{"formula": "Mo2W(010)", "sg": "C2/m, no. 12", "case": "8.9 Å slab", "xc": "vdW-DF2", "remark": "doubtful: it includes the strain energy of another functional's geometry", "surface energy [J/m2]": 2.54}
{"formula": "KCsSiF6(110)", "sg": "F-43m, no. 216", "case": "9.1 Å slab", "xc": "LDA", "electron affinity [eV]": 1.30}
{"formula": "ordered CdSe0.5Te0.5(11-20)", "sg": "P3m1, no. 156", "case": "8.9 Å slab", "xc": "LDA", "ionization energy [eV]": 5.76}
{"formula": "Sn3Si3N8", "sg": "P-6", "case": "neutral N vacancy (next to 2 Si), 28-atom cell, from the pure elements", "xc": "r²SCAN", "remark": "doubtful: the cell's symmetry or starting geometry may have kept it from a lower structure", "defect formation energy [eV]": 3.33}
{"formula": "Si3C2", "sg": "R3m, no. 160", "xc": "LDA", "density of states within about 0.4 eV of the Fermi level [states/eV per atom]": 0.142}
{"formula": "Ag3Pd(100)", "sg": "I4/mmm, no. 139", "case": "4.1 Å slab", "xc": "revPBE", "remark": "doubtful: it includes the strain energy of another functional's geometry", "surface energy [J/m2]": 0.84}
{"formula": "Ru6MoNb", "sg": "P4/mmm, no. 123", "case": "neutral vacant Mo site, biaxially strained by +2% in the (001) plane, cell of 32 atoms", "xc": "GGA-PBE", "density of states within about 0.4 eV of the Fermi level [states/eV per atom]": 1.207}
{"formula": "Al6AsP5", "sg": "P31m, no. 157", "xc": "GGA-PBE", "mean electron mass [m_e]": 0.33}
{"formula": "rock-salt InP", "sg": "Fm-3m", "case": "(110) surface, 9.8 Å film", "xc": "PBE+SOC", "density of states within about 0.2 eV of the Fermi level [states/eV per atom]": 0.533}
{"formula": "SnGaAg4Cu2", "sg": "Amm2, no. 38", "xc": "GGA-PBEsol", "density of states within about 0.4 eV of the Fermi level [states/eV per atom]": 0.299}
{"formula": "TaSiAs", "sg": "P4/nmm, no. 129", "case": "neutral vacant Si site, 24 atoms per supercell, pure elements as reference", "xc": "PET-OMat-S (machine-learned potential)", "defect formation energy [eV]": 2.22}
{"formula": "ordered Mg0.5Zn0.5Se(11-20)", "sg": "P3m1, no. 156", "case": "8.2 Å slab", "xc": "GGA-PBEsol", "electron affinity [eV]": 3.66}